K2RbBiCl6 in Fm-3m (at 1.5 GPa) was studied in DFT (LDA), where its hole mass (harmonic mean over directions) equals 0.790 m_e.
Within DFT (PBEsol), MgZn4CdO6 in C2 is found to have a volume of 12.5 Å³ per atom.
In6AsSb5 in Cm was studied in DFT (PBEsol), where its formation energy equals -0.09 eV per atom.
Within DFT (LDA), an atomically thin sheet of VHfS2Se2 (in-plane strain: +0.5%, biaxial) is found to have a magnetic moment of 0.17 μB per atom.